With DFT-HSE06, we obtain for a Zr-on-Hf substitution neighboring a Ca-on-Hf substitution (ZrHf–CaHf) in monoclinic hafnium oxide (remark: the host may rearrange around Ca_Hf–Zr_Hf(0); the host may rearrange around Ca_Hf(0)) a pairing energy ((Ca(Hf)-Zr(Hf))⁰ from Ca(Hf)⁰ + Zr(Hf)⁰, positive means attraction) of 0.03 eV.